{"compound": "Zn2Sn2As2PSb", "space_group": "P1", "method": "HSE", "remark": "doubtful: it includes the strain energy of another functional's geometry", "ΔH_mix relative to Zn2Sn2As3Sb (C2) and Zn2Sn2P3Sb (C2) [meV atom⁻¹]": -3.763}